First-principles data

## Ta2AgNaN4 [#1]
r2SCAN results
lattice constant a: 5.825 angstrom
b-axis length: 5.833 angstrom
lattice constant c: 11.56 angstrom
density: 7.510 g/cm^3
average nearest-neighbor distance ⟨d_NN⟩: 2.053 angstrom
minimum distance from Na to its nearest neighbors: 2.390 angstrom

## Pb3Si3N8 [#174], -0.8% equibiaxial strain in (0001)
HSE06 results
lattice constant a: 8.277 angstrom
lattice constant c: 3.195 angstrom
density: 7.165 g/cm^3
average nearest-neighbor distance ⟨d_NN⟩: 1.837 angstrom
minimum distance from Pb to its nearest neighbors: 2.066 angstrom
longest Pb–X distance (X = first-shell neighbor): 2.195 angstrom